- ScTa₂Ru₃ (P4/mmm): LAK computed band gap 0.00 eV
- Zn₃Cd₂In₂S₈ (F222), -3.6% (001) biaxial strain: HSEsol computed band gap 2.28 eV
- Mg4Cl3FAt4 (I-42m): rVV10 computed band gap 1.16 eV
- NiAs-type MgS (P6₃/mmc): DSH computed band gap 5.04 eV
- Sr₄SnTe₅ (I4/mmm), uniaxial strain ε = -0.75% along [001]: DD-RSH-CAM computed band gap 1.22 eV
- In₂GaTeSe₂ (P3m1), uniaxial strain ε = -0.8% along [112̄0]: HSE06+D3(BJ) computed band gap 0.81 eV
- BaO2 (Cmcm): GGA-PBEsol computed band gap 2.59 eV
- chalcopyrite CuInS2 (I-42d), +3% biaxial strain in the (001) plane: r²SCAN+D3(BJ) computed band gap 0.32 eV; vs measured: unstrained CuInS2 (chalcopyrite, I-42d): band gap 1.53 eV
- Sr₂HgO₂Cl₂ (C2/m): GW (G0W0@PBE) computed band gap 5.26 eV
- Ti2W (I4/mmm), -3% biaxial strain in the (001) plane: HSE06 computed band gap 0.00 eV
- ScPtCuZn (I-4m2), on the lattice of ScPtPdZn: SCAN+rVV10 computed band gap 0.00 eV
- TlScF6 (R-3), +1.2% uniaxial strain along [0001]: HSE06 computed band gap 6.08 eV